Compound & Symmetry & Case & Method & Remark & Result \\
\hline
rhombohedral LaAlO₃ & No. 167 & strontium incorporated on the lanthanum sublattice complexed with a hydrogen interstitial defect, most stable configuration of each charge state & HSE06 & rough, as the host's stress is far from linear; depends on the cell's size; not checked against measurements & pressure dependence of the (+1/0) level above E_V, d(E_T − E_V)/dP -8 meV/GPa; rate of change with pressure of E_C − E_T for the (+1/0) level -1 meV/GPa \\
low quartz (SiO₂) & - & magnesium incorporated on the silicon sublattice complexed with nitrogen incorporated on the oxygen sublattice, most stable configuration of each charge state & r2SCAN & depends on the cell's size; its two charges lie on unlike sites or axes; not checked against measurements & pressure dependence of the (+1/0) level above E_V, d(E_T − E_V)/dP 14 meV/GPa; rate of change with pressure of E_C − E_T for the (+1/0) level 79 meV/GPa \\
α-quartz GeO₂ & No. 152 & fluorine incorporated on the oxygen sublattice complexed with fluorine incorporated on the oxygen sublattice, most stable configuration of each charge state & HSE06 & the pair may not be bound; energies and stresses disagree on it; its two charges lie on unlike sites or axes; not checked against measurements & pressure dependence of the (0/-2) level above E_V, d(E_T − E_V)/dP -16 meV/GPa; rate of change with pressure of E_C − E_T for the (0/-2) level 72 meV/GPa \\